Calculations on the (100) face of Ta<sub>8</sub>Sn [I4/mmm] (19.6 Å film) with HSE06 hybrid DFT yield a density of states within about 0.2 eV of the Fermi energy of 0.730 states/eV per atom. Calculations on the (100) face of PdNiAu<sub>6</sub> [I4/mmm] (4.0 Å film) with r2SCAN meta-GGA yield a density of states within about 0.2 eV of the Fermi energy of 0.491 states/eV per atom and a maximum local spin moment of 1.099 μB. With EV93, we obtain for a (10-10) surface slab of Mn<sub>2</sub>AlO<sub>6</sub> (about 8 Å thick (on the ordered crystal's own axes), with Zn for the outermost Mn) a density of states within about 0.2 eV of the Fermi energy of 0.801 states/eV per atom, a spin polarisation in the vicinity of the Fermi level of 29.98 % and a maximum local spin moment of 2.071 μB. Calculations on UAsTe [P4/nmm] with GGA-PBEsol yield a density of states within about 0.2 eV of the Fermi energy of 2.579 states/eV per atom, a spin polarisation in the vicinity of the Fermi level of 87.62 % and a maximum local spin moment of 2.018 μB. In the lab, UAsTe (UGeTe type, I4/mmm) shows an ordered moment of 1.6 μB (for U). With HSE06 hybrid DFT, we obtain for a (11-20) film of NiAuIn2 (about 8 Å thick, with Sn for the outermost In) a density of states within about 0.2 eV of the Fermi energy of 0.422 states/eV per atom. With r2SCAN meta-GGA, we obtain for a (10-10) surface slab of ScPtSn (about 8 Å thick) a density of states within about 0.2 eV of the Fermi energy of 0.780 states/eV per atom. With HSE06 hybrid DFT, we obtain for the (101) surface of ZrPd5Zn4 [P4/mmm] (11.8 Å film) (remark: doubtful) a density of states within about 0.2 eV of the Fermi energy of 0.332 states/eV per atom. Calculations on a (0001) surface slab of Pt<sub>2</sub>Cu (about 13 Å thick, with Ni for the outermost Pt) with LDA (VWN) (remark: doubtful) yield a density of states within about 0.2 eV of the Fermi energy of 1.585 states/eV per atom.